First-principles data

amorphous In2O3, O atom (bonded to 3 In; 3.99 Å from the defect) at an O vacancy holding one H (charge +1; as H on metal; the missing O was bonded to 4 In; nearest metals In at 2.0 Å, In at 2.1 Å, In at 2.2 Å, In at 2.9 Å and In at 3.5 Å)
functional: r2SCAN
remark: such values missed their lab check; a learned potential made the glass
¹⁷O quadrupole coupling constant (C_Q): 4.76 MHz
electric field gradient asymmetry parameter: 0.78

W2C (space group P-31m), Bi on W's site
functional: optB86b-vdW on r²SCAN geometries
remark: not checked against measurements
defect formation energy of dissolved Bi, chemical potentials fixed by bulk Bi and bulk W: 5.49 eV

Ru(CH2CHCH2)2(cod) adsorbed on Ru(0001) precovered with 7.5 O per nm², 1.59 nm² cell, cod: 1,5-cyclooctadiene
functional: rev-vdW-DF2
minimum bond length from adsorbed-species carbon to surface ruthenium: 2.33 Å
d_max(Ru-C) within the adsorbate: 2.43 Å
longest C–C bond in the adsorbed species: 1.54 Å

shorted FeCAP made of (001)-oriented Pca21 Hf₀.₅Zr₀.₅O₂ and (111)-oriented, nitrogen-terminated TiN electrodes, 8 cation planes thick, ordered alloy, rock-salt TiN strained to fit the film, abrupt single-domain model, polarization counted from cubic fluorite, with 1/2 O added for each outermost cation at its top interface, polarized toward the top interface
functional: r²SCAN+rVV10
remark: the same calculation in HSE06 missed its lab check; an electrode reconstructed
electron SBH at the interface on the tail side of the polarization vector: 2.27 eV
electron barrier Φe at the interface with positive bound polarization charge: 2.68 eV
hole barrier Φh at the interface with negative bound polarization charge: 2.34 eV
hole barrier Φh at the interface with positive bound polarization charge: 1.93 eV

octafluorocyclobutane adsorbed on fluorinated anatase TiO2(101), with 5.2 terminal F and 5.2 bridging F per nm², coverage 0.86 per nm², intact
functional: ωB97M-V//r²SCAN+rVV10
remark: not checked against measurements
adsorption energy E_ads (negative = exothermic): -0.36 eV

3C-SiC (space group F-43m), Ru on Si's site, 3C polytype, charge +1, spin 1/2, about D2d symmetry, nucleus: Si with 4 C at 1.88 to 1.89 Å, 6.17 Å from the atom with the most spin, mean of 4 alike
functional: HSE06
remark: the isotropic part lacks core polarization
smallest-magnitude principal value of the ²⁹Si hyperfine tensor: -1.32 MHz
middle principal silicon-29 HFC value by magnitude: -1.35 MHz
largest-magnitude principal value of the ²⁹Si hyperfine tensor: -2.29 MHz

osmium (space group P6₃/mmc, no. 194), Fe diffusion by exchange with a vacancy, on Os's site, paired with a vacancy of Os
functional: PBEsol on r²SCAN geometries
magnetic moment of Fe in the lowest-energy state: 1.51 Bohr magnetons

transition state of the gas-phase reaction Ru(C2H5)Cp(CO)2 + Si(OH)3(Si(OH)3) → Ru(Si(OH)3)(C2H5)(CO)2 + Si(OH)3(cyclo[CHCHCHCHCH]), singlet path, step 1 of 2; second reactant: a molecular model of an oxygen vacancy, which is an Si-Si bond; surface modeled: silica
functional: ωB97X-D3(BJ)
Si–C distance (bond formed in the reaction): 3.05 Å
Si-C Mayer bond order (bond formed by the reaction): 0.04

product adduct in the gas-phase ligand-exchange reaction of SiF₃CH₃ with Al(CH₃)₃ to give SiF₂(CH₃)₂ and Al(CH₃)₂F, singlet
functional: ωB97M-V//ωB97X-D3(BJ)
remark: not checked against measurements
relative enthalpy ΔH at 298 K (isolated reactants taken as zero): -110.5 kJ/mol

CaF2(111), reaction Ca(Me2amd)* + F* → Ca vacancy + CaF(Me2amd)(g) (Me2amd = N,N'-dimethylacetamidinate) at a top Ca atom (originally bonded to 7 F), 1.52 nm² cell
functional: HSE06-D3(BJ)//r²SCAN+rVV10
remark: not checked against measurements
energy required for desorption of the etch product: 5.48 eV

non-crystalline In-Zn oxide of metal composition In:Zn = 2:1, O atom (bonded to 2 In and 2 Zn; 2.90 Å from the defect) at interstitial H (charge +1; as a hydroxyl; nearest metals In at 2.7 Å, In at 2.8 Å, Zn at 2.8 Å, In at 2.9 Å and In at 3.1 Å)
functional: LAK on r²SCAN geometries
remark: such values missed their lab check; a learned potential made the glass
¹⁷O quadrupole coupling constant (C_Q): 2.18 MHz

Si(100)-(2×1):H with one H on each dimer atom, etch step (*Si)SiCl3 + Cl(g) → *Si• + SiCl4(g) (Cl• breaking the last Si-Si back bond; once the site has reacted with 2 HCl), 1.18 nm² cell
functional: transition-state theory on rev-vdW-DF2//r²SCAN+rVV10
remark: r2SCAN+rVV10 missed its lab check on barriers; a barrierless path may exist; semilocal DFT tends to lower or remove radicals' barriers; the path was followed in a higher electronic state
log10 of the kinetic constant in s⁻¹ for the adsorbed molecule passing over the barrier at 25 °C: 9.4
log10 of the kinetic constant in s⁻¹ for the adsorbed molecule passing over the barrier at 250 °C: 10.6
log10 of the kinetic constant in s⁻¹ for the adsorbed molecule passing over the barrier at 600 °C: 11.3

2H-aluminium nitride, Zr-vacancy pair (Zr_Al–v_Al), charge -1, spin 1/2, about C1 symmetry, nucleus: N with 3 Al at 1.87 to 1.89 Å, with the most spin
functional: r²SCAN on HSE06 geometries
e²Qq/h (¹⁴N): 5.15 MHz
spin-up minus spin-down electron count in the atom's Voronoi cell: 0.782 electrons

amorphous indium gallium oxide (In:Ga = 1:2 in atomic ratio) with interstitial chlorine, mean over sites
functional: r2SCAN
remark: a learned potential made the glass; not checked against measurements; a lower hop is often missed; one hop doesn't show how mobile it is
lowest Em for one Cl hop, q = -1: 1.44 eV

α-cristobalite SiO2(101) with 4.9 single silanols per nm², reaction In-O-H* + ZnEt2 → In-O-ZnEt* + C2H6 (next cycle's ligand exchange; following O-H* + InMe3 → O-InMe2* + CH4 and then O-InMe2* + H2O → O-InMe(OH)* + CH4 and then O-InMe(OH)* + H2O → O-In(OH)2* + CH4; the grafted In is bonded to one O and one OH of the surface), 1.63 nm² cell
functional: r²SCAN+rVV10
remark: the starting surface has a lower form
zero-point correction to the barrier height measured from the adsorbed reactants: -0.06 eV
ΔE_ZPE of the TS, referenced to infinitely separated reactants: -0.04 eV
zero-point energy correction to the adsorption energy before reaction: 0.02 eV

amorphous InGaZnO₄ capped with amorphous Al₂O₃, O atom (bonded to 1 Al at 1.76 Å, 1 Ga at 1.81 Å and 1 Zn at 2.04 Å; 4.7 Å from the defect's centre; 0.1 Å into the amorphous InGaZnO4 from the interface) at an O vacancy (charge 0; 0.2 Å into the amorphous InGaZnO4 from the interface) in a stack
functional: HSE06 ΔSCF
remark: atoms' shifts narrowly missed their lab check; one small model of the interface
O 1s core-level shift (CLS) referenced to the same atom in the defect-free cell: -0.06 eV

tungsten silicide (space group I4/mmm, no. 139), 0.2 at.% excess Si
functional: PBEsol + transition-state theory with r²SCAN vibrations
remark: the same calculation in r2SCAN missed its lab check on diffusion in compounds; may not be converged with the cell's size; a lower path may exist
diffusion activation energy Q of Si in the c direction at 300 °C (net atomic transport, not tracer): 4.20 eV
base-10 logarithm of the net-transport diffusion coefficient of silicon along [001], as distinct from its tracer value, in cm²/s at 100 °C: -56.1
base-10 logarithm of the net-transport diffusion coefficient of silicon along [001], as distinct from its tracer value, in cm²/s at 300 °C: -36.3
base-10 logarithm of the net-transport diffusion coefficient of silicon along [001], as distinct from its tracer value, in cm²/s at 400 °C: -30.8

elementary step *CH₃OH → *CH₃O + *H on Rh(211) in the presence of 1.7 adsorbed MeCp per nm², 1.78 nm² cell
functional: harmonic transition-state theory on rev-vdW-DF2
remark: this method missed its lab check on clean surfaces' barriers; the layer has a lower arrangement that the search missed
200 °C forward rate constant, log10(k/s⁻¹): 8.8
300 °C forward rate constant, log10(k/s⁻¹): 9.5
400 °C forward rate constant, log10(k/s⁻¹): 10.0
300 °C reverse rate constant per site at unit coverages, log10(k/s⁻¹): 4.7

reaction Al(CH2CHCH2)(N(CH3)2)2* → Al(CH2CHCH2)(N(CH3)2)* + N(CH3)2* on Al-terminated Ni2Al3(10-11)
functional: r²SCAN+rVV10//rev-vdW-DF2
remark: the same calculation in rev-vdW-DF2 missed its lab check
forward activation barrier from the adsorbed reactant: 0.70 eV
ETS − E(gas-phase reactant): -3.01 eV

subsurface H interstitial in W(100), 1.2 H atoms/nm², most stable site 2.15 to 4.3 Å deep
functional: r²SCAN+rVV10 on rescaled rev-vdW-DF2 geometries
remark: the same calculation in rev-vdW-DF2 missed its lab check on pure metals
E − E(H on surface): 1.82 eV

wurtzite-structure Al₀.₆₇Sc₀.₃₃N containing 4.17 at.% calcium and 4.17 at.% hafnium relative to total cations, stress-free, one quasi-random Al28Sc16Hf2Ca2N48 cell
functional: r²SCAN+rVV10
c-axis longitudinal speed of sound under open-circuit conditions: 8.10 km s⁻¹

aniline adsorbed on chlorinated α-Al2O3(0001), with 5.1 terminal Cl and 5.1 bridging OH per nm², coverage 0.73 per nm², intact
functional: HSE06-D3//r²SCAN+rVV10
remark: not checked against measurements; distant slab atoms move, so it may depend on the cell's size; at best metastable, as a reacted form is lower in r2SCAN+rVV10
adsorption energy E_ads (negative = exothermic): -0.92 eV

nitrogen vacancy near the Si₃N₄/Si(111) interface, 5.4 Å into the amorphous Si3N4 from interface 1, at a site bonded to 3 Si
functional: HSE06
remark: one site in one model; the defect moves or rebonds away from this site
integrated spin density in charge state -1: 0.00 Bohr magnetons
nearest Si–Si spacing across the vacancy for q = -1: 2.30 Å

gaseous Ni(PH3), name: (phosphine)nickel
functional: ωB97M-V//ωB97X-D3(BJ)
E_anion(relaxed, weakly bound fragments) − E_anion(neutral geometry): -0.33 eV

(10-10)-cut slab of B4 (wurtzite, P63mc) AlN with 6 cationic layers and vacuum on both sides, 3×2 cell, bare, doped with 1 Sc for Al per 92 Å² cell, dopants in the second cation layer
functional: LDA on r²SCAN+rVV10 geometries
remark: not checked against measurements
solution energy (taking up rock-salt ScN and giving off wurtzite AlN): 1.142 eV per Sc
doping-induced change in the vacuum level difference (dopant-side surface minus opposite surface): -0.10 eV

rhodium monosilicide (space group Pnma, no. 62), Mo diffusion by exchange with a vacancy, on Rh's site, paired with a vacancy of Rh, axes b < a < c
functional: r2SCAN
remark: not checked against measurements
solute–vacancy binding energy (positive = attractive): 0.25 eV

amorphous In-Ga-Zn oxide (In:Ga:Zn = 1:3:6), Zn atom (neighbours O at 1.91, 1.98, 2.01 and 2.04 Å; nearest metal Ga at 2.87 Å; 2.41 Å from the defect) at interstitial H (charge +1; as a hydroxyl; nearest metals Zn at 2.4 Å, Zn at 2.4 Å, Zn at 2.5 Å, In at 2.8 Å and Ga at 2.8 Å)
functional: HSE06 ΔSCF on r²SCAN geometries
remark: not checked against measurements; a learned potential made the glass; includes a lasting rearrangement of the glass; without the cell's charged background, about 0.2 eV higher per unit of positive charge
zinc 2p core-level binding energy minus its mean value in the film without defects: 0.08 eV

P21/c monoclinic phase of Hf₀.₅Zr₀.₅O₂ with Ga dopants on 9.38% of cation sites and P co-dopants on 9.38%, stress-free, one quasi-random Hf13Zr13Ga3P3O64 cell
functional: r²SCAN+rVV10
ECN of Ga: 5.1
average bond length of Ga: 1.970 Å
ECN of Hf: 6.3
average bond length of Hf: 2.106 Å
ECN of Zr: 6.4
average bond length of Zr: 2.126 Å

gas-phase oxidative addition Pt(CH3)2(cod) + HF → PtH(CH3)2(cod)F, cod: 1,5-cyclooctadiene
functional: PBE0-D3(BJ)//ωB97X-D3(BJ)
remark: the same calculation in ωB97M-V missed its lab check on transition metals' reaction enthalpies; the path may end in a higher isomer of the product
ΔHr(T = 298 K): 58.4 kJ/mol

antipolar Pbca-Hf₀.₇₅Zr₀.₂₅O₂ with 6.25% of the host cations replaced by silicon, stress-free, one quasi-random Hf23Zr7Si2O64 cell
functional: LDA
remark: not checked against measurements
shortest pseudocubic lattice parameter: 4.942 Å
intermediate pseudocubic lattice constant: 5.002 Å
largest of the three pseudocubic cell lengths: 5.145 Å

tantalum heminitride (space group P-31m, no. 162), substitutional Os impurity at the N site (Os_N), the lowest of the inequivalent sites
functional: r2SCAN
net Bader charge of osmium: -1.87 e
Os site moment, m(Os): 0 Bohr magnetons
relaxation volume ΔV_rel: 17.3 Å³
minimum Os-Ta distance: 2.33 Å

HfO₂/Si(001) stack, O atom (bonded to 3 Hf at 2.10 to 2.20 Å; 2.5 Å from the defect's centre; 2.4 Å into the amorphous HfO2 from the interface) at a Si dangling bond (backed by three Si) with added OH (charge 0; 0.5 Å into the amorphous HfO2 from the interface) in a stack
functional: PBEsol ΔSCF on HSE06 geometries
remark: atoms' shifts narrowly missed their lab check; one small model of the interface
O 1s core-level shift (CLS) referenced to the same atom in the defect-free cell: 0.32 eV
initial-state part of the defect-induced O 1s BE shift (same atom, with vs. without the defect): 0.21 eV
final-state (screening) contribution to the O 1s binding energy shift relative to the same atom in the defect-free structure: 0.11 eV